We ran DFT-r2SCAN on YNiGe2 [Immm] and found that its absorption of a small sphere in water (400 to 700 nm) is 14 μm²/μm³ and its absorption of a small sphere in water (700 to 1350 nm) is 5.7 μm²/μm³. We ran DFT-r2SCAN on Rh5BeGa4 [P4/mmm] and found that its absorption of a small sphere in water (400 to 700 nm) is 14 μm²/μm³ and its absorption of a small sphere in water (700 to 1350 nm) is 6.5 μm²/μm³. We ran DFT-r2SCAN on HfZr5Zn6 [Cmmm] and found that its absorption of a small sphere in water (400 to 700 nm) is 13 μm²/μm³ and its absorption of a small sphere in water (700 to 1350 nm) is 4.5 μm²/μm³. When Nb4V2Mo3 [P-3m1] is calculated with DFT-r2SCAN, the absorption of a small sphere in water (400 to 700 nm) is 11 μm²/μm³ and the absorption of a small sphere in water (700 to 1350 nm) is 4.2 μm²/μm³. We ran DFT-r2SCAN on Ta2Pd6Pt [C2/m] and found that its absorption of a small sphere in water (400 to 700 nm) is 10 μm²/μm³ and its absorption of a small sphere in water (700 to 1350 nm) is 4.0 μm²/μm³. When SrPd2GeSi [P4/nmm] is calculated with DFT-r2SCAN, the absorption of a small sphere in water (400 to 700 nm) is 39 μm²/μm³ and the absorption of a small sphere in water (700 to 1350 nm) is 3.7 μm²/μm³. We ran DFT-r2SCAN on FeNiPd [I4mm] and found that its absorption of a small sphere in water (400 to 700 nm) is 15 μm²/μm³ and its absorption of a small sphere in water (700 to 1350 nm) is 3.7 μm²/μm³. We ran r²SCAN+rVV10 on TaMoSe4 [P-6m2] and found that its absorption of a small sphere in water (400 to 700 nm) is 6.4 μm²/μm³ and its absorption of a small sphere in water (700 to 1350 nm) is 1.8 μm²/μm³. We ran DFT-r2SCAN on ScMg2Ga [P4/mmm] and found that its absorption of a small sphere in water (400 to 700 nm) is 18 μm²/μm³ and its absorption of a small sphere in water (700 to 1350 nm) is 6.1 μm²/μm³. We ran DFT-r2SCAN on Ta2WCr [P4/mmm] and found that its absorption of a small sphere in water (400 to 700 nm) is 11 μm²/μm³ and its absorption of a small sphere in water (700 to 1350 nm) is 5.5 μm²/μm³. When Y2Rh5Zn2Sn [P4/mbm] is calculated with DFT-r2SCAN, the absorption of a small sphere in water (400 to 700 nm) is 18 μm²/μm³ and the absorption of a small sphere in water (700 to 1350 nm) is 4.9 μm²/μm³. We ran DFT-r2SCAN on Y3TiNi8 [R3m] and found that its absorption of a small sphere in water (400 to 700 nm) is 15 μm²/μm³ and its absorption of a small sphere in water (700 to 1350 nm) is 3.5 μm²/μm³. We ran r²SCAN+rVV10 on Ba6Ge2ON [Fm-3m] and found that its absorption of a small sphere in water (400 to 700 nm) is 14 μm²/μm³ and its absorption of a small sphere in water (700 to 1350 nm) is 5.2 μm²/μm³. When Zr2PdCu [P4/mmm] is calculated with DFT-r2SCAN, the absorption of a small sphere in water (400 to 700 nm) is 26 μm²/μm³ and the absorption of a small sphere in water (700 to 1350 nm) is 5.3 μm²/μm³. We ran DFT-r2SCAN on Ti2Pt9Ga [P4/mmm] and found that its absorption of a small sphere in water (400 to 700 nm) is 7.1 μm²/μm³ and its absorption of a small sphere in water (700 to 1350 nm) is 2.7 μm²/μm³. We ran DFT-r2SCAN on Co2Rh3 [C2/m] and found that its absorption of a small sphere in water (400 to 700 nm) is 9.7 μm²/μm³ and its absorption of a small sphere in water (700 to 1350 nm) is 2.2 μm²/μm³.